DFT results

[LAK on r2SCAN geometries] low-density amorphous structure of InGaZnO₄ at 5.53 grams per cubic centimetre, Zn atom (bonded to 4 O; 3.35 Å from the defect) at an O vacancy holding two H (charge +2; as one H on metal and a hydroxyl; the missing O was bonded to 1 In and 2 Ga; nearest metals Ga at 1.7 Å, In at 2.2 Å, Ga at 2.5 Å, Zn at 3.0 Å and Ga at 3.5 Å) (remark: such values missed their lab check; a learned potential made the glass): C_Q(⁶⁷Zn) = -11.5 MHz